DFT results

r2SCAN meta-GGA run on wurtzite GaN with Be on 8.33% of the cation sites and O on 8.33% of the anion sites, stress-free, one quasi-random Ga44Be4N44O4 cell, uniform polarization reversal through the layered hexagonal structure (remark: the same calculation in r2SCAN+rVV10 missed its lab check; real films switch at far lower fields) finished: Ec,int from the path's maximum slope, forward direction = 36.1 MV/cm, backward intrinsic coercive field (maximum-slope estimate from the switching path) = 36.5 MV/cm
r2SCAN meta-GGA run on polar orthorhombic (Pca21) Hf0.25Zr0.75O2 with uncompensated vacancies on 6.25% of the O sites, stress-free, one quasi-random Zr24Hf8O60 cell, uniform polarization reversal with oxygen crossing the cation planes, through Pbcm (remark: the same calculation in r2SCAN+rVV10 missed its lab check; real films switch at far lower fields) finished: Ec,int from the path's maximum slope, forward direction = 13.6 MV/cm, backward intrinsic coercive field (maximum-slope estimate from the switching path) = 12.5 MV/cm
r2SCAN meta-GGA run on cation–anion codoped Pca2₁ Hf0.5Zr0.5O2 (Ga on 3.12% of cation sites, F on 1.56% of anion sites), zero stress, one Zr16Hf15GaO63F SQS supercell, coherent switching, oxygen moving across the cation planes, Pbcm pathway (remark: the same calculation in r2SCAN+rVV10 missed its lab check; real films switch at far lower fields) finished: Ec,int from the path's maximum slope, forward direction = 15.1 MV/cm, backward intrinsic coercive field (maximum-slope estimate from the switching path) = 15.1 MV/cm
DFT (PBEsol) run on polar orthorhombic (Pca21) HfO2 with Al on 3.12% of the cation sites and F on 1.56% of the anion sites, stress-free, one quasi-random Hf31AlO63F cell, uniform polarization reversal with the polar and spacer layers swapping roles (remark: the same calculation in r2SCAN+rVV10 missed its lab check; real films switch at far lower fields) finished: Ec,int from the path's maximum slope, forward direction = 14.7 MV/cm, backward intrinsic coercive field (maximum-slope estimate from the switching path) = 12.7 MV/cm
DFT (PBEsol) run on polar orthorhombic Hf0.5Zr0.5O2 (space group 29) with a cation-site Ge fraction of 6.25%, film orientation (111), biaxial strain +2%, one Hf15Zr15Ge2O64 SQS, switching path: uniform, via Pbcm, oxygen through the cation planes (remark: the same calculation in r2SCAN+rVV10 missed its lab check; real films switch at far lower fields) finished: Ec,int from the path's maximum slope, forward direction = 20.4 MV/cm, backward intrinsic coercive field (maximum-slope estimate from the switching path) = 18.0 MV/cm
DFT-LDA run on wz-GaN with a cation-site Sc concentration of 58.3%, zero pressure, single Sc28Ga20N48 SQS realization, uniform (no nucleation or domain walls) switching through the layered hexagonal structure (remark: the same calculation in r2SCAN+rVV10 missed its lab check; real films switch at far lower fields) finished: Ec,int from the path's maximum slope, forward direction = 3.2 MV/cm, backward intrinsic coercive field (maximum-slope estimate from the switching path) = 3.0 MV/cm
DFT-LDA run on lanthanum- and yttrium-doped Pca2_1 HfO2 with the two dopants on 6.25% and 6.25% of the cation sites respectively and 3.12% of the O sites vacant for charge compensation, zero external stress, single Hf28La2Y2O62 SQS cell, concerted ferroelectric switching via tetragonal geometry (remark: the same calculation in r2SCAN+rVV10 missed its lab check; includes an atom's hop to another site; the tetragonal structure is distorted; real films switch at far lower fields) finished: Ec,int from the path's maximum slope, forward direction = 9.1 MV/cm, backward intrinsic coercive field (maximum-slope estimate from the switching path) = 12.0 MV/cm
r2SCAN meta-GGA run on wz-ZnO with 2.08% of the O sites vacant and no compensating defects, homogeneous ferroelectric switching via the layered hexagonal (h-BN-like) state, Zn48O47 supercell, zero external stress (remark: the same calculation in r2SCAN+rVV10 missed its lab check; real films switch at far lower fields) finished: Ec,int from the path's maximum slope, forward direction = 19.6 MV/cm, backward intrinsic coercive field (maximum-slope estimate from the switching path) = 19.6 MV/cm
r2SCAN+rVV10 run on polar orthorhombic ZrO2 (space group 29) with a cation-site Ge fraction of 3.12%, mechanically free, single SQS configuration Zr31GeO64, uniform polarization flip, spacer layers turn polar and polar layers turn into spacers (remark: this method missed its lab check; real films switch at far lower fields) finished: Ec,int from the path's maximum slope, forward direction = 8.4 MV/cm, backward intrinsic coercive field (maximum-slope estimate from the switching path) = 8.4 MV/cm
DFT (PBEsol) run on wz-Al0.83Sc0.17N with a cation-site Gd concentration of 12.5%, zero pressure, single Al34Sc8Gd6N48 SQS realization, uniform (no nucleation or domain walls) switching through the layered hexagonal structure (remark: the same calculation in r2SCAN+rVV10 missed its lab check; real films switch at far lower fields) finished: Ec,int from the path's maximum slope, forward direction = 15.3 MV/cm, backward intrinsic coercive field (maximum-slope estimate from the switching path) = 17.3 MV/cm
DFT (PBEsol) run on polar orthorhombic (Pca21) ZrO2 with La on 6.25% of the cation sites and compensating vacancies on 1.56% of the O sites, mechanically free, single SQS configuration Zr30La2O63, uniform polarization flip, spacer layers turn polar and polar layers turn into spacers (remark: the same calculation in r2SCAN+rVV10 missed its lab check; real films switch at far lower fields) finished: Ec,int from the path's maximum slope, forward direction = 7.8 MV/cm, backward intrinsic coercive field (maximum-slope estimate from the switching path) = 2.6 MV/cm
DFT (PBEsol) run on gadolinium- and titanium-doped Pca2_1 Hf0.5Zr0.5O2 with the two dopants on 6.25% and 3.12% of the cation sites respectively and 1.56% of the O sites vacant for charge compensation, zero stress, one Zr15Hf14Gd2TiO63 SQS supercell, coherent switching, oxygen moving across the cation planes, Pbcm pathway (remark: the same calculation in r2SCAN+rVV10 missed its lab check; real films switch at far lower fields) finished: Ec,int from the path's maximum slope, forward direction = 15.5 MV/cm, backward intrinsic coercive field (maximum-slope estimate from the switching path) = 18.4 MV/cm
r2SCAN+rVV10 run on polar orthorhombic (Pca21) ZrO2 with In on 6.25% of the cation sites and compensating vacancies on 1.56% of the O sites, mechanically free, single SQS configuration Zr30In2O63, uniform polarization flip, spacer layers turn polar and polar layers turn into spacers (remark: this method missed its lab check; real films switch at far lower fields) finished: Ec,int from the path's maximum slope, forward direction = 8.1 MV/cm, backward intrinsic coercive field (maximum-slope estimate from the switching path) = 8.0 MV/cm
DFT (PBEsol) run on polar orthorhombic (Pca21) HfO2 with Mg on 6.25% of the cation sites and compensating vacancies on 3.12% of the O sites, zero external stress, single Hf30Mg2O62 SQS cell, concerted ferroelectric switching via tetragonal geometry (remark: the same calculation in r2SCAN+rVV10 missed its lab check; the tetragonal structure is distorted; real films switch at far lower fields) finished: Ec,int from the path's maximum slope, forward direction = 13.8 MV/cm, backward intrinsic coercive field (maximum-slope estimate from the switching path) = 12.0 MV/cm
r2SCAN meta-GGA run on polar orthorhombic (Pca21) ZrO2 with Y on 6.25% of the cation sites and compensating vacancies on 1.56% of the O sites, (111) film at -1% biaxial strain, one quasi-random Zr30Y2O63 cell, uniform polarization reversal through the tetragonal structure (remark: the same calculation in r2SCAN+rVV10 missed its lab check; real films switch at far lower fields) finished: Ec,int from the path's maximum slope, forward direction = 7.2 MV/cm, backward intrinsic coercive field (maximum-slope estimate from the switching path) = 5.5 MV/cm
DFT-LDA run on wurtzite GaN with In on 41.7% of the cation sites, stress-free, one quasi-random Ga28In20N48 cell, uniform polarization reversal through the layered hexagonal structure (remark: the same calculation in r2SCAN+rVV10 missed its lab check; real films switch at far lower fields) finished: Ec,int from the path's maximum slope, forward direction = 36.2 MV/cm, backward intrinsic coercive field (maximum-slope estimate from the switching path) = 36.4 MV/cm
r2SCAN+rVV10 run on polar orthorhombic (Pca21) ZrO2 with Sr on 3.12% of the cation sites and compensating vacancies on 1.56% of the O sites, (001) epitaxial film, biaxial strain of -3%, alloy modelled by one Zr31SrO63 SQS, spatially uniform switching via a tetragonal structure (remark: this method missed its lab check; real films switch at far lower fields) finished: Ec,int from the path's maximum slope, forward direction = 9.2 MV/cm, backward intrinsic coercive field (maximum-slope estimate from the switching path) = 7.2 MV/cm
DFT-LDA run on polar orthorhombic (Pca21) Hf0.5Zr0.5O2 with Fe on 6.25% of the cation sites and compensating vacancies on 1.56% of the O sites, stress-free, one quasi-random Hf15Zr15Fe2O63 cell, uniform polarization reversal through the tetragonal structure (remark: the same calculation in r2SCAN+rVV10 missed its lab check; the tetragonal structure is distorted; real films switch at far lower fields) finished: Ec,int from the path's maximum slope, forward direction = 11.2 MV/cm, backward intrinsic coercive field (maximum-slope estimate from the switching path) = 10.5 MV/cm
DFT-LDA run on polar orthorhombic (Pca21) ZrO2 with Ce on 6.25% of the cation sites, (001) film at 0% biaxial strain, one quasi-random Zr30Ce2O64 cell, uniform polarization reversal through the tetragonal structure (remark: the same calculation in r2SCAN+rVV10 missed its lab check; real films switch at far lower fields) finished: Ec,int from the path's maximum slope, forward direction = 8.7 MV/cm, backward intrinsic coercive field (maximum-slope estimate from the switching path) = 8.3 MV/cm
r2SCAN meta-GGA run on wz-Al0.75Sc0.25N with a cation-site Gd concentration of 4.17%, zero pressure, single Al34Sc12Gd2N48 SQS realization, uniform (no nucleation or domain walls) switching through the layered hexagonal structure (remark: the same calculation in r2SCAN+rVV10 missed its lab check; real films switch at far lower fields) finished: Ec,int from the path's maximum slope, forward direction = 19.6 MV/cm, backward intrinsic coercive field (maximum-slope estimate from the switching path) = 19.0 MV/cm
DFT-LDA run on polar orthorhombic (Pca21) HfO2 with Ca on 3.12% of the cation sites and compensating vacancies on 1.56% of the O sites, film orientation (001), biaxial strain -1%, one Hf31CaO63 SQS, switching path: uniform, via Pbcm, oxygen through the cation planes (remark: the same calculation in r2SCAN+rVV10 missed its lab check; real films switch at far lower fields) finished: Ec,int from the path's maximum slope, forward direction = 22.9 MV/cm, backward intrinsic coercive field (maximum-slope estimate from the switching path) = 21.5 MV/cm
DFT (PBEsol) run on polar orthorhombic (Pca21) HfO2, (001) film at -1% biaxial strain, uniform polarization reversal with oxygen crossing the cation planes, through Pbcm (remark: the same calculation in r2SCAN+rVV10 missed its lab check; real films switch at far lower fields) finished: Ec,int from the path's maximum slope, forward direction = 18.5 MV/cm, backward intrinsic coercive field (maximum-slope estimate from the switching path) = 18.5 MV/cm
r2SCAN meta-GGA run on aluminum- and cerium-doped Pca2_1 ZrO2 with the two dopants on 6.25% and 3.12% of the cation sites respectively and 1.56% of the O sites vacant for charge compensation, mechanically free, single SQS configuration Zr29Al2CeO63, uniform polarization flip, spacer layers turn polar and polar layers turn into spacers (remark: the same calculation in r2SCAN+rVV10 missed its lab check; real films switch at far lower fields) finished: Ec,int from the path's maximum slope, forward direction = 6.2 MV/cm, backward intrinsic coercive field (maximum-slope estimate from the switching path) = 4.5 MV/cm
r2SCAN meta-GGA run on polar orthorhombic (Pca21) ZrO2 with Yb on 6.25% of the cation sites and compensating vacancies on 1.56% of the O sites, zero stress, one Zr30Yb2O63 SQS supercell, coherent switching, oxygen moving across the cation planes, Pbcm pathway (remark: the same calculation in r2SCAN+rVV10 missed its lab check; real films switch at far lower fields) finished: Ec,int from the path's maximum slope, forward direction = 16.2 MV/cm, backward intrinsic coercive field (maximum-slope estimate from the switching path) = 15.1 MV/cm